First-principles data

crystal, space group, system, theory, remark, DOS near EF (about ±0.2 eV) [states/eV per atom]
Al2Cu4Ag, No. 139, "(100) slab, 6.0 Å thin film", vdW-DF2, "doubtful: the cells may differ in a second way, such as a distortion that only some of them made, so their differences needn't come from the stated change", 0.304